Rb2AgAsS4 [P-1] by HSE06 -> a 6.822 Å, lattice constant b 7.109 Å, unit-cell parameter c 11.24 Å
Sc6Ag5Cu [Immm] by r2SCAN -> a 4.791 Å, lattice constant b 6.775 Å, unit-cell parameter c 14.37 Å
Sc4Au2CuGa [R-3m] by r2SCAN -> a 4.730 Å, unit-cell parameter c 23.18 Å, density 7.842 g/cm3, mean NN distance 2.860 Å, shortest interatomic distance d_min 2.849 Å
Au2CuTe4 [C2/m] by PBEsol -> a 12.85 Å, lattice constant b 4.245 Å, unit-cell parameter c 7.374 Å, density 9.754 g/cm3, mean NN distance 2.723 Å, lattice parameter β (conventional cell) 125.0 deg
Rb2TaSCl5 [I4mm], As substituting for S, 1 in 4 by r2SCAN -> a 7.078 Å, unit-cell parameter c 10.42 Å, mean distance between the dopant and the closest atom 2.416 Å, change in average atomic volume 0.992 %
Mg5CaSe6 [C2/m] by r2SCAN -> a 6.804 Å, lattice constant b 11.79 Å, unit-cell parameter c 6.800 Å
Pb7S6Te [R-3m], Bi at the Pb position (Bi_Pb) (site 1 of 4), 14.3% Bi by r2SCAN -> a 4.314 Å, unit-cell parameter c 72.38 Å, average bond length at the dopant site (6 nearest neighbors) 3.012 Å, change in average atomic volume 0.228 %
HgBa2O2Br2 [C2/m] by HSE06 -> a 12.19 Å, lattice constant b 4.296 Å, unit-cell parameter c 8.414 Å
X1-Gd2SiO5, Sb at the Si position (Sb_Si), 1 in 4 by PBEsol -> a 9.335 Å, lattice constant b 6.951 Å, unit-cell parameter c 6.757 Å, average bond length at the dopant site (4 nearest neighbors) 1.978 Å, change in average atomic volume 4.064 %
Zn3Ag4 [P6/mmm], Au at the Ag position (Au_Ag) (14-fold site), 6.25% Au by r2SCAN (remark: doubtful: the cells may differ in a second way, such as a distortion that only some of them made, so their differences needn't come from the stated change) -> a 4.924 Å, unit-cell parameter c 5.424 Å, average bond length at the dopant site (14 nearest neighbors) 2.940 Å, change in average atomic volume 0.821 %
GaAl2P2As [Imm2] by r2SCAN -> a 3.914 Å, lattice constant b 3.915 Å, unit-cell parameter c 16.59 Å
monoclinic Y2O3 [C2/m], Cd at the Y position (Cd_Y) (site 1 of 3), 1 in 18 by r2SCAN -> a 13.94 Å, lattice constant b 3.492 Å, unit-cell parameter c 8.616 Å, change in average atomic volume 0.041 %
HgCd4TeSSe3 [Pm] by PBEsol (remark: doubtful: the k-mesh, or the interpolation on it, may be too coarse) -> a 7.512 Å, lattice constant b 4.336 Å
Rh4LaSr2Sb3 [C222], Ru at the Rh position (Ru_Rh) (site 1 of 3), 1 in 12 by PBEsol -> a 6.390 Å, lattice constant b 6.413 Å, unit-cell parameter c 11.03 Å, average bond length at the dopant site (4 nearest neighbors) 2.632 Å, change in average atomic volume -0.250 %
scheelite-type MoSrO4, Cu at the Mo position (Cu_Mo), 1 in 4 by r2SCAN -> a 5.405 Å, unit-cell parameter c 12.15 Å, average bond length at the dopant site (4 nearest neighbors) 1.819 Å, change in average atomic volume 0.848 %
Sn4Au, (010) surface slab, about 12 Å thick by PBEsol -> a 6.490 Å, lattice constant b 6.523 Å, mean NN distance 2.832 Å, separation of the outermost nuclei along the surface normal 8.729 Å
MgSc2Ru4Al [P4/mmm], Ge substituting for Al, 1 in 4 by r2SCAN -> a 4.406 Å, unit-cell parameter c 6.249 Å, average bond length at the dopant site (8 nearest neighbors) 2.640 Å, change in average atomic volume -0.009 %
SnFeLaSrO6 [Pc], Zn at the Fe position (Zn_Fe), 1 in 4 by r2SCAN (remark: not the ground state) -> a 5.645 Å, lattice constant b 5.675 Å, unit-cell parameter c 9.753 Å, average bond length at the dopant site (6 nearest neighbors) 2.080 Å, change in average atomic volume -0.277 %
AlScY2N4 [I-4], Pb at the Al position (Pb_Al), 1 in 4 by r2SCAN -> a 5.071 Å, unit-cell parameter c 9.710 Å, average bond length at the dopant site (4 nearest neighbors) 2.327 Å, change in average atomic volume 3.889 %
chalcopyrite MgGeAs2, Co at the Mg position (Co_Mg), 1 in 8 by HSE06 -> a 5.925 Å, unit-cell parameter c 11.13 Å, average bond length at the dopant site (4 nearest neighbors) 2.497 Å, change in average atomic volume -1.161 %
Ga2Te5 [I4/m], V substituting for Ga, 1 in 8 by HSE06 -> a 8.124 Å, unit-cell parameter c 6.929 Å, average bond length at the dopant site (4 nearest neighbors) 2.675 Å, change in average atomic volume 0.157 %
rock-salt SnSe [Fm-3m], C substituting for Se, 1 in 27 by PBEsol -> a 5.893 Å, average bond length at the dopant site (6 nearest neighbors) 2.534 Å, change in average atomic volume -1.984 %
Zr6C5O [C2/m] by r2SCAN -> a 5.750 Å, lattice constant b 9.957 Å, unit-cell parameter c 5.749 Å, density 6.675 g/cm3, mean NN distance 2.311 Å, lattice parameter β (conventional cell) 109.6 deg
TiS3, 2D sheet by HSE06 -> a 3.397 Å, lattice constant b 5.006 Å, separation of the outermost nuclei along the surface normal 5.624 Å